Simulation summary

According to SCAN, In2GaAlO6 (space group P-6m2) has an electron effective mass of 0.24 m_0.
According to vdW-DF, In2SeS (space group P-3m1) has an electron effective mass of 0.11 m_0.
At the r2SCAN meta-GGA level, Li2TaNbO6 (space group R-3) (at 2.5 GPa) shows an electron effective mass of 0.65 m_0.
At the PBE+D3(BJ) level, Al4SeS3 (space group P-6m2) shows an electron effective mass of 0.53 m_0.
According to DFT (PBE), InAl3N4 (space group #156) has an electron effective mass of 0.26 m_0.
At the PBE+D3(BJ) level, MoW3S8 (space group #44) ((010) plane strained biaxially by -3%, remaining dimensions unchanged) (remark: doubtful) shows an electron effective mass of 0.43 m_0.
At the DFT (PBE) level, HfSnO4 (space group #65) shows an electron effective mass of 0.33 m_0.
At the DFT-LDA level, CdIn2Se2Te2 (space group #5) (uniaxially strained by +1.5% along [100]) shows an electron effective mass of 0.08 m_0.